crystal  symmetry  system  method  remark  result
Y₂Fe₃Al  R-3m, rhombohedral  zirconium replacing yttrium (Zr_Y), 1-in-8 replacement  optPBE-vdW  -  density of states within about 0.4 eV of the Fermi energy 0.952 states/eV per atom; spin polarization around the Fermi energy -18.76 %; total spin magnetic moment of the cell 14 μ_B; maximum site-projected spin moment 1.520 μ_B
Y₃ZnAl₂  P4/mmm, tetragonal  silicon replacing aluminum (Si_Al), 1-in-8 replacement  HSEsol  -  density of states within about 0.4 eV of the Fermi energy 0.385 states/eV per atom
VMoTaO₆  P-42₁m, tetragonal  -  GGA-PBEsol  -  density of states within about 0.4 eV of the Fermi energy 0.328 states/eV per atom; VRH shear modulus G 114.7 GPa; Young's modulus (Voigt–Reuss–Hill average) 300.1 GPa; C11 346.0 GPa; C12 254.9 GPa; C13 183.0 GPa
In3GeO6  Cmc21  -  HSE  -  density of states within about 0.4 eV of the Fermi energy 0.093 states/eV per atom
La₅Ga₂Sn  I4/mcm, tetragonal  -  HISS  -  density of states within about 0.4 eV of the Fermi energy 0.708 states/eV per atom
B1 TaC  -  -  rev-vdW-DF2  -  density of states within about 0.4 eV of the Fermi energy 0.310 states/eV per atom
Sb₃Te₂  R-3m, rhombohedral  selenium replacing tellurium (Se_Te), 1-in-26 replacement  r²SCAN  -  density of states within about 0.4 eV of the Fermi energy 0.488 states/eV per atom
Ti₂MnSe₃S₃  Cm, monoclinic  -  r2SCAN+rVV10  -  density of states within about 0.4 eV of the Fermi energy 0.259 states/eV per atom; spin polarization around the Fermi energy 28.87 %; maximum site-projected spin moment 3.178 μ_B; mixing enthalpy with respect to C2/m Ti₂MnSe₆ and C2/m Ti₂MnS₆ -8.961 meV atom⁻¹
Hf₅Ti₂C₇  P-1, triclinic  neutral carbon self-interstitial (Cᵢ), calculated in a cell of 42 atoms  HSE  -  density of states within about 0.4 eV of the Fermi energy 0.117 states/eV per atom
Pt₄AgZn₅  P4/mmm, tetragonal  neutral vacant zinc site (Va_Zn) (site 2 of 3), calculated in a cell of 40 atoms  r²SCAN  -  density of states within about 0.4 eV of the Fermi energy 0.230 states/eV per atom
IrO₂  P4₂/mnm, tetragonal  vanadium replacing iridium, 1-in-8 replacement  DFT-LDA  -  density of states within about 0.4 eV of the Fermi energy 0.459 states/eV per atom; spin polarization around the Fermi energy 10.72 %; maximum site-projected spin moment 0.784 μ_B
Cu3Au-type PtNi₃  -  -  r²SCAN  -  density of states within about 0.4 eV of the Fermi energy 1.146 states/eV per atom; spin polarization around the Fermi energy -70.71 %; maximum site-projected spin moment 0.839 μ_B
Sr₃Rh₂Zn  R-3c, rhombohedral  lanthanum replacing strontium (La_Sr), 1-in-12 replacement  r2SCAN+SOC  -  density of states within about 0.4 eV of the Fermi energy 0.445 states/eV per atom
Ba2ScRuO6  Fm-3m  La substituting for Ba, 1 in 6  GGA-PBEsol  not the ground state; doubtful  density of states within about 0.4 eV of the Fermi energy 0.255 states/eV per atom; spin polarization around the Fermi energy -25.74 %; total spin magnetic moment of the cell 7.989 μ_B
LaRhAsO  P4/nmm  -  HSE  -  density of states within about 0.4 eV of the Fermi energy 0.380 states/eV per atom
Mo₄GaGeC₂  P-6m2, hexagonal  silicon replacing germanium (Si_Ge), 1-in-4 replacement  HSEsol  -  density of states within about 0.4 eV of the Fermi energy 0.433 states/eV per atom
BaSi₂  P6/mmm, hexagonal  cesium replacing barium (Cs_Ba), 6.25% Cs doping  HSE  -  density of states within about 0.4 eV of the Fermi energy 0.405 states/eV per atom
B2 PdCu  Pm-3m, cubic  silver replacing palladium (Ag_Pd), 1-in-16 replacement  GGA-PBEsol  -  density of states within about 0.4 eV of the Fermi energy 0.857 states/eV per atom
W₂RuIr  C2/m, monoclinic  -  DFT-LDA  -  density of states within about 0.4 eV of the Fermi energy 0.866 states/eV per atom
SnAsTe3  -  Al substituting for As in a sheet, 1 in 7  DFT-LDA  -  density of states within about 0.4 eV of the Fermi energy 0.440 states/eV per atom
Ca2Pd4Ga3Si  P-4m2  Pt substituting for Pd (site 1 of 3), 12.5% Pt  r²SCAN  -  density of states within about 0.4 eV of the Fermi energy 0.475 states/eV per atom
Mo₂NiAl₉  P1, triclinic  neutral molybdenum-on-aluminum antisite (Mo_Al) (site 5 of 5), calculated in a cell of 36 atoms  GGA-PBEsol  -  density of states within about 0.4 eV of the Fermi energy 0.494 states/eV per atom
La₄Pt₃Ni  Pmm2, orthorhombic  -  HSE12s  -  density of states within about 0.4 eV of the Fermi energy 0.652 states/eV per atom
Ca₂Pd₃Al₄Ge  P-4m2, tetragonal  yttrium replacing calcium (Y_Ca), 1-in-8 replacement  GAM  -  density of states within about 0.4 eV of the Fermi energy 0.452 states/eV per atom